| Compound | Space group | System | Theory | DOS within ~0.2 eV of EF [states/eV per atom] |
|---|---|---|---|---|
| Au₂GaTe₃ | Cc | (010) surface, 19.7 Å film | r²SCAN+SOC | 0.441 |
| ordered Ba₀.₇₅Sr₀.₂₅ | Cmcm | (001) surface, 6.8 Å film | PBEsol | 1.348 |